DFT results

- trigonal CGeSi10 (P3m1), -3% (0001) biaxial strain, out-of-plane dimension fixed: r2SCAN meta-GGA (remark: without LO-TO splitting) highest zone-center phonon frequency 751 cm-1
- cubic MgPt2Y (Fm-3m): HSE06 hybrid DFT formation energy -1.1 eV/atom
- monoclinic indium tantalate, +1% uniaxial deformation along [010]: r2SCAN meta-GGA energy relative to the unstrained cell 0.636 meV/atom, uniaxial stress, positive in tension 1.683 GPa
- rhombohedral Ga3In2P4Sb (R3m), +1.6% equibiaxial strain in (0001): r2SCAN meta-GGA energy relative to the unstrained cell 5.672 meV/atom, mean in-plane stress, positive in tension 2.292 GPa